DFT results

According to harmonic transition-state theory on r2SCAN+rVV10//rev-vdW-DF2, the reaction Ir(C2H4)2(Cp)* + O* → Ir(C2H4)2* + cyclo[CH(O)CHCHCHCH]* on Ir(100) (remark: the same calculation in rev-vdW-DF2 missed its lab check on barriers; a bond is so stretched that an adsorbate may be little more than its pieces; the path may rise further; only an estimate, as no saddle converged) has a log10 of the reverse rate constant in s⁻¹ at 300 °C, per site at unit coverages of -21.3.